Computed values

Task: estimate the PBEsol ΔSCF on HSE06 geometries result for an O atom (bonded to 2 Si at 1.79 to 1.91 Å and 1 In at 2.19 Å; 2.4 Å from the defect's centre; 0.4 Å into the amorphous SiO2 from the interface) at interstitial O (charge -2; 1.6 Å into the amorphous SiO2 from the interface) in a stack of amorphous SiO2 on amorphous InGaZnO4 (remark: atoms' shifts narrowly missed their lab check; one small model of the interface; includes a wider rearrangement of the stack; atoms move off their sites).
Answer: O 1s core-level shift (CLS) referenced to the same atom in the defect-free cell -2.45 eV, O 1s initial-state shift referenced to the same atom without the defect -1.39 eV and final-state component of the O 1s CLS vs. the same atom in the defect-free cell -1.06 eV

Task: estimate the PBEsol ΔSCF on r2SCAN+rVV10 geometries result for a surface O atom (bonded to 4 Mg, and to Hf of the adsorbate; 0.4 Å above the adsorbate-free surface's top heavy atom) beside intact adsorbed Hf(NEtMe)4 on bare MgO(100) (coverage 0.71 per nm²) (remark: its lab check passed, but had no case like this).
Answer: O 1s BE (vs. E_vac of the adsorbate-free surface, one-point calibration to experiment) 534.18 eV and ΔBE(O 1s) vs. the substrate peak 0.14 eV

Task: estimate the harmonic transition-state theory on RPBE//rev-vdW-DF2 result for the reaction Br2* → 2 Br* on Mo/Si-terminated tetragonal MoSi2(110) (remark: no saddle, as the path falls straight to the products; a reactant or product has no intact minimum).
Answer: common logarithm of the rate constant of the back reaction in s⁻¹ per site, at 300 °C and unit coverages -7.7

Task: estimate the rev-vdW-DF2//r2SCAN+rVV10 result for the reaction Ga-N-H* + BCl3 → Ga-N-BCl2* + HCl (next cycle's ligand exchange; following N-H* + GaMe3 → N-GaMe2* + CH4 and then N-GaMe2* + NH3 → N-GaMe(NH2)* + CH4 and then N-GaMe(NH2)* + NH3 → N-Ga(NH2)2* + CH4; the grafted Ga is bonded to one N and one NH2 of the surface) on β-Si3N4(0001) surface with 6.0 NH2/nm² and 6.0 NH/nm² (simulation box cross-sectional area: 1.50 nm2) (remark: not checked against measurements).
Answer: E_ads before reaction (negative = bound) -2.10 eV, ΔE_rxn (separated reactants → separated products) -0.67 eV, final-state energy with the by-product desorbed, referenced to the isolated reactants (best site found) -0.88 eV, ΔE (separated reactants → adsorbed products, before desorption) -1.26 eV and ΔE for desorption of the volatile product 0.59 eV

Task: estimate the r2SCAN+rVV10 on rev-vdW-DF2 geometries result for an ordered monolayer of the amine C6H7N (R-NH2 → RNH2*, R = phenyl) on clean RuO2(110) surface (remark: not checked against measurements; r2SCAN+rVV10's magnetism here may be an artefact; a small difference, which magnifies errors; at one density or more, without spin, though the layer may be magnetic).
Answer: ΔE_rxn per additional molecule for a coverage change from 2.55 to 3.40 nm⁻² (exothermic if negative) -1.5 eV and ΔE_rxn per additional molecule for a coverage change from 3.40 to 5.10 nm⁻² (exothermic if negative) -0.4 eV

Task: estimate the r2SCAN ΔSCF on r2SCAN+rVV10 geometries result for a C atom (in C5H8N2; bonded to H, C and N; one of 2 alike) of reacted 1,3-dimethylimidazol-2-ylidene (turned into C5H8N2O (with O from the slab, with no bond to the surface)) on clean Cu2O(111) (surface coverage 0.81 nm⁻²) (remark: not checked against measurements; another termination may be more stable; the surface is metastable, as it has a lower form; includes a rearrangement of the slab; other products may be lower; less sure, as electrons probably drifted into a level that the hole pulls down).
Answer: core-level C 1s binding-energy shift (relative to C bonded to H, C and N in gaseous IMe) 0.47 eV and final-state (screening) part of the C 1s shift (relative to C bonded to H, C and N in gaseous IMe) -1.30 eV

Task: estimate the optB88-vdW//rev-vdW-DF2 result for the dissociation Si3H8* → SiH3SiH2SiH2* + H* on the mixed Ni/Si-terminated NiSi(111) surface precovered with 1.9 dmap per nm² (1.54 nm² cell, dmap: 1-dimethylamino-2-propoxide) (remark: not checked against measurements; an adsorbed state may be short-lived; it may split as it lands; the layer rearranges into a lower form than its reference; the layer has a lower arrangement that the search missed).
Answer: reaction energy at infinite separation of the adsorbed species -1.08 eV

Q: What does optB88-vdW//rev-vdW-DF2 give for the reaction Ru(C2H5)Cp(CO)2* → Ru(CH3CH)Cp(CO)2* + H* on Ru(0001) precovered with 5.0 O per nm² (slab area 1.59 × 10⁻¹⁴ cm² per cell) (remark: the same calculation in rev-vdW-DF2 missed its lab check on clean surfaces' barriers)?
A: The forward barrier E_a,fwd, referenced to the adsorbed reactant is 0.64 eV.

Task: estimate the r2SCAN+rVV10 result for the reaction In-O + HBr → In-Br + H-O of one molecule with one In-O bond in amorphous-phase In2O3 (representative In–O bond of 2.19 Å, attacked In 6-coordinated by O, leaving O bonded to 4 In at 97°, 98° and 99° to the bond, product state) (remark: a learned potential made the glass; other bonds change too; the molecule falls apart with no barrier).
Answer: distance between the attacked In and the leaving O 3.83 Å, internuclear distance r between the attacked indium and the bromine of the attacking molecule 2.88 Å, Br(molecule)–H(transferred) distance 4.47 Å and r(leaving O···transferred H) 1.00 Å

Task: estimate the DD-r2SCAN result for a La-for-Al substitution in α-aluminum oxide (space group R-3c, No. 167) (ground-state configuration in each charge state) (remark: the supercell may bias an open shell's anisotropy; not checked against measurements).
Answer: minimum eigenvalue of the elastic dipole tensor P(q = +2), electron chemical potential at the VBM (positive for a defect that expands the host) 28.8 eV, elastic dipole tensor, middle principal component, q = +2, E_F at VBM, positive if the defect expands the lattice 35.1 eV and largest elastic dipole eigenvalue at charge +2, Fermi energy at the valence-band maximum (positive if the lattice expands) 42.6 eV

Task: estimate the r2SCAN on r2SCAN+rVV10 geometries result for an F atom (in F4W; bonded to W, and to Hf of the surface; F-W 2.25 Å, F-surface Hf 2.06 Å) of the adsorbed product of the step WF5* → WF4* + F* (earlier: WF6 dissociates at its bond to F) on bare m-HfO2(-111) surface (surface coverage 0.76 nm⁻²) (remark: the product may have lower forms).
Answer: ground-state partial charge on F from Bader analysis -0.76 e, Q_Bader of F (final state, incl. core-hole charge) -0.02 e and adsorbate Bader electron gain in the core-hole state (overstates charge transfer) 0.31

Task: estimate the LAK on r2SCAN geometries result for an In atom (bonded to 6 O at 2.15 to 2.20 Å) in a-In-Ga-O (cation ratio In:Ga = 2:1) (pristine, quenched model 6) (remark: such values missed their lab check, which had only other elements; a learned potential made the glass; the sign means little, as η is near 1).
Answer: indium-115 quadrupolar coupling C_Q -64 MHz

Task: estimate the transition-state theory on r2SCAN+rVV10 result for the reaction H2O(g) → OH* + H* (dissociative adsorption) at the two atoms of one dimer (bare As and bare As) on clean InAs(001)-β2(2×4) (the dimer is a top one, 2.96 nm² cell) (remark: this method missed its lab check on barriers; a higher saddle may lie on the way).
Answer: log10 of the rate in s⁻¹ per unoccupied site for gas-phase reactant at 1 Torr crossing the barrier at 400 °C -10.7, log10 of the rate in s⁻¹ per unoccupied site for gas-phase reactant at 1 Torr crossing the barrier at 550 °C -8.1 and log10 of the rate in s⁻¹ per unoccupied site for gas-phase reactant at 1 Torr crossing the barrier at 700 °C -6.3

Task: estimate the LAK on r2SCAN geometries result for an O atom (bonded to 3 Ga; 2.92 Å from the defect) at an O vacancy (charge +2; the missing O was bonded to 2 Ga and 2 Zn; nearest metals Ga at 2.2 Å, Ga at 2.4 Å, Zn at 2.5 Å, Zn at 2.8 Å and Ga at 3.4 Å) in a-Ga-Zn-O (cation ratio Ga:Zn = 5:1) (remark: such values missed their lab check; a learned potential made the glass).
Answer: ¹⁷O quadrupolar coupling constant C_Q 4.79 MHz

Task: estimate the HSE06 result for the Ca–Ge complex (Ca_Y–Ge_Y) in bixbyite yttria (charge +1, spin 1/2, on the Y site with 6 O at a mean 2.28 Å and the Y site with 6 O at a mean 2.28 Å, about C1 symmetry, nucleus: O with 2 Y at 2.23 to 2.29 Å and 1 Ca at 2.38 Å, with the most spin).
Answer: p-orbital spin population in the atom's PAW sphere 0.681 electrons

Q: What does r2SCAN molecular dynamics give for the recoil ejection of SiO2(OH)2 from the surface of Si0.5Ge0.5 (100) (2×1) dimer-reconstructed surface, one H per dimer atom, with 13.1 extra O/nm² (kick along the outward normal to the group SiO2(OH)2 as a whole with ligands that it shared with its neighbours, which has 1 O-Ge and 1 O-Si bonds to the surface and whose Si lies 1.80 Å below the highest atom, 1.22 nm² cell at 0 K) (remark: not checked against measurements; may be off, as the trajectory didn't conserve energy well; the threshold for a recoil of one of its atoms alone could be quite different)?
A: The threshold energy for recoil ejection of Si in the form of SiO(OH)2 is 12.1 eV.

Task: estimate the ωB97M-V//ωB97X-D3(BJ) result for gaseous SbMe2(OiPr) (name: isopropoxodimethylantimony) (remark: not checked against measurements; the ion is at best metastable).
Answer: adiabatic electron affinity E_ea -0.23 eV and E(neutral) − E(anion) at the anion's equilibrium geometry 0.44 eV

Task: estimate the r2SCAN-D4//ωB97X-D3(BJ) result for the gas-phase dissociation TaCl3(OiPr)2 → TaCl3(OiPr) + OiPr (remark: not checked against measurements).
Answer: 0 K bond dissociation energy 4.26 eV

Q: What does ωB97X-D3(BJ) give for gas-phase SiH2(CH3)(N(CH3)2) + H2 ⟶ SiH3N(CH3)2 + CH4?
A: The molar reaction entropy Δ_rS at T = 298 K and p = 1 bar is 22.5 J/(mol K) and the vibrational zero-point term in Δ_rH is 15.1 kJ/mol.

Q: What does ωB97M-V/SMD//B3LYP-D4 with no outer waters give for [V(H3SiO4)(H2O)5]²⁺(aq) (octahedral, triplet, ligand bound by 1 O, protonated at O ×3; ligand, in any protonation state: silicate)?
A: The IAO partial charge of V is 1.52 e, the net charge on the H3SiO4 ligand from IAO population analysis is -0.42 e, the mean IAO partial charge on the H₂O ligands is 0.18 e, the most positive IAO partial charge among the hydrogen atoms is 0.451 e and the spin population on V is 1.97.

Task: estimate the RPBE//rev-vdW-DF2 result for the reaction CH3CHCHNCH3* → CH3CCHNCH3* + H* on Al/Cu-terminated θ-CuAl2(101) (remark: not checked against measurements; the surface itself rearranges).
Answer: reaction energy at infinite separation of the adsorbed species 0.21 eV

Q: What does r2SCAN-D4/SMD//B3LYP-D4 give for the aqueous cleavage of the Si-P bond of SiH2(OH)-PH2 (a cluster model of phosphorus-doped silicon) by water (helped by NH3) (1 M etchant, 3 more waters treated explicitly, associative channel) (remark: this method missed its lab check; the change with temperature is unreliable)?
A: The base-10 logarithm of the per-bond Eyring rate in s⁻¹ at 80 °C and an etchant concentration of 1 mol L⁻¹ is 4.9.

Task: estimate the r2SCAN on HSE06 geometries result for the vacancy–H complex (V_P–H_i) in zinc-blende gallium phosphide (charge +1, spin 1/2, about Cs symmetry, nucleus: Ga with 4 P at 2.36 to 2.38 Å, 3.87 Å from the atom with the most spin, mean of 2 alike) (remark: this charge is never the stable one; the isotropic part lacks core polarization; in a test radical the isotropic part was over 25% off the all-electron value).
Answer: gallium-69 contact hyperfine constant 73.0 MHz and Ga-69 dipolar hyperfine constant A_dip (A∥ = A_iso + 2A_dip) 3.73 MHz

Q: What does HSE06 give for a near-interface In–H complex (In on the Si site) in Si3N4/Si(001) (located in Si, interface 1 at a distance of 3.9 Å) (remark: one site in one model; shallow levels aren't counted)?
A: The charge state stable for all Fermi levels in the Si band gap is 0.00 e.